- an O vacancy with added 2 H near the interface of amorphous Al2O3 on bixbyite In2O3(001), 4.7 Å into the bixbyite In2O3 from interface 1: DFT-r2SCAN (remark: one site in one model; the passivant doesn't stay bonded at the defect; the same calculation in HSE06 missed its lab check) charge-transition level (+4/+2) above the valence band edge of bixbyite In2O3 1.22 eV